First-principles data

| Crystal | Symmetry | Theory | Result |
|---|---|---|---|
| Ge1 V6 W1 | #200 | PBEsol | isotropic Poisson ratio (VRH) 0.323; polycrystalline longitudinal sound velocity 6.057 km/s; S-wave velocity of the polycrystalline material 3.098 km/s; elastic-constant Debye temperature TD 434.6 K |
| Ir2 Sc1 Ti1 | #65 | PBEsol | isotropic Poisson ratio (VRH) 0.322; polycrystalline longitudinal sound velocity 5.032 km/s; S-wave velocity of the polycrystalline material 2.580 km/s; elastic-constant Debye temperature TD 346.1 K |
| HfCo3B | Pm-3m | PBEsol | isotropic Poisson ratio (VRH) 0.292; polycrystalline longitudinal sound velocity 5.966 km/s; S-wave velocity of the polycrystalline material 3.232 km/s; elastic-constant Debye temperature TD 481.7 K |
| Cu4 Pd1 Zr1 | #216 | PBEsol | isotropic Poisson ratio (VRH) 0.318; polycrystalline longitudinal sound velocity 5.356 km/s; S-wave velocity of the polycrystalline material 2.769 km/s; elastic-constant Debye temperature TD 390.1 K |
| AgIBr6 | Fm-3m | PBEsol | isotropic Poisson ratio (VRH) 0.366 |
| F6 Mg1 Tl2 Zn1 | #225 | HISS+SOC | isotropic Poisson ratio (VRH) 0.303; polycrystalline longitudinal sound velocity 4.194 km/s; S-wave velocity of the polycrystalline material 2.228 km/s; elastic-constant Debye temperature TD 308.4 K |
| Pt1 V7 | #229 | PBEsol | isotropic Poisson ratio (VRH) 0.353; polycrystalline longitudinal sound velocity 6.024 km/s; S-wave velocity of the polycrystalline material 2.874 km/s; elastic-constant Debye temperature TD 408.4 K |
| Ba2 Na1 Sr1 | #47 | PBEsol | isotropic Poisson ratio (VRH) 0.253; polycrystalline longitudinal sound velocity 2.266 km/s; S-wave velocity of the polycrystalline material 1.303 km/s; elastic-constant Debye temperature TD 115.5 K |
| Bi1 Ir1 Zr1 | #216 | PBEsol | isotropic Poisson ratio (VRH) 0.318; polycrystalline longitudinal sound velocity 4.302 km/s; S-wave velocity of the polycrystalline material 2.224 km/s; elastic-constant Debye temperature TD 265.0 K |
| Ge1 Hf1 Li1 Rh1 | #216 | PBEsol | isotropic Poisson ratio (VRH) 0.297; polycrystalline longitudinal sound velocity 4.936 km/s; S-wave velocity of the polycrystalline material 2.653 km/s; elastic-constant Debye temperature TD 361.2 K |
| BNbO4 | F-43m | BLYP | isotropic Poisson ratio (VRH) 0.370; polycrystalline longitudinal sound velocity 8.292 km/s; S-wave velocity of the polycrystalline material 3.765 km/s; elastic-constant Debye temperature TD 474.3 K |
| B2 Lu1 Ru2 | #139 | SevenNet-l3i5 (machine-learned potential) | isotropic Poisson ratio (VRH) 0.318; polycrystalline longitudinal sound velocity 5.352 km/s; S-wave velocity of the polycrystalline material 2.763 km/s; elastic-constant Debye temperature TD 395.9 K |
| Zr6InGa | Pm-3 | PBEsol | isotropic Poisson ratio (VRH) 0.286; polycrystalline longitudinal sound velocity 4.952 km/s; S-wave velocity of the polycrystalline material 2.712 km/s; elastic-constant Debye temperature TD 327.1 K |
| Mg1 N1 Y3 | #221 | HSEsol | isotropic Poisson ratio (VRH) 0.231; polycrystalline longitudinal sound velocity 5.722 km/s; S-wave velocity of the polycrystalline material 3.383 km/s; elastic-constant Debye temperature TD 394.2 K |
| Co1 Ga1 Ir1 Sc1 | #216 | HSE06 | isotropic Poisson ratio (VRH) 0.254; polycrystalline longitudinal sound velocity 5.570 km/s; S-wave velocity of the polycrystalline material 3.200 km/s; elastic-constant Debye temperature TD 438.1 K |
| Cu1 In1 Sb1 | #129 | PBEsol | isotropic Poisson ratio (VRH) 0.394; polycrystalline longitudinal sound velocity 3.542 km/s; S-wave velocity of the polycrystalline material 1.481 km/s; elastic-constant Debye temperature TD 178.8 K |